First-principles data

DFT (LDA) gives Ti2CN (space group R-3m) (+2.25% equibiaxial strain in (0001), other strain components zero) an average DOS within approximately ±0.2 eV of the Fermi level of 0.328 states/eV per atom, a mean carrier speed at the Fermi energy of 5.932 10⁵ m/s, a strain energy of 20.48 meV atom⁻¹ and a direction-averaged in-plane stress σip (positive for tension) of 15.10 GPa.